Computed values

## InBi [P4/nmm], -1.2% uniaxial strain along [001]
PBE+D3(BJ) results
calculated band gap: 0.0 eV

## FeB-type titanium monosilicide, ε_biax = +3% in the (100) plane, all other strains zero
DFT-PBEsol results
calculated band gap: 0.0 eV
experimental value: unstrained TiSi (Pnma): band gap = 0 eV (metallic, no gap)

## Li2BiNbO6 [R3]
revPBE results
calculated band gap: 1.4 eV

## Rb2O6BrCl [Cm], lattice fixed to that of Cs2O6BrCl
PBE0@PBE results
calculated band gap: 6.5 eV

## CsCdClI2 [Pmmm], ε_biax = +1% in the (010) plane, all other strains zero
DFT-PBE results
calculated band gap: 1.7 eV

## pyrite-type magnesium difluoride, at 5 GPa
hybrid DFT (HSE06) results
calculated band gap: 9.7 eV
experimental value: MgF2 (P42/mnm) at ambient pressure: band gap = 12.2 eV

## HfZrSi2 [Pmc21], +3.6% shear, axes [001] and [010]
DFT-PBEsol results
calculated band gap: 0.0 eV

## Hf2WTiO8 [C2/m], ε_biax = +1.6% in the (010) plane, all other strains zero
DFT-PBE results
calculated band gap: 0.0 eV

## Si6Ge5Sn [P3m1], -1% uniaxial strain along [0001]
DFT-PBEsol results
calculated band gap: 0.0 eV

## HfZrMo4 [F-43m], -1% [001] uniaxial strain
DFT-PBE results
calculated band gap: 0.0 eV

## CaMgAsI [Pmm2], ε_biax = +3% in the (001) plane, all other strains zero
GW (G0W0 from PBE) results
calculated band gap: 1.9 eV

## HfZrS4 [P2/m]
PBE+D3(BJ) results
calculated band gap: 0.7 eV

## InAl2As3 [C222], +0.8% [010] uniaxial strain
DFT (LDA) results
calculated band gap: 0.9 eV

## Sr2HfMnO6 [P4/mmm], -1.2% biaxial strain in the (001) plane
DFT-PBEsol results
remark: not the ground state
calculated band gap: 0.0 eV

## CoCu [P-6m2], under biaxial strain of +2.25% in the (10-10) plane
DFT-PBE results
calculated band gap: 0.0 eV

## PtGe [F-43m], on the lattice of SnGe
revPBE results
calculated band gap: 0.0 eV
experimental value: unstrained PtGe (B31, Pnma): band gap = 0 eV (a metal, no gap)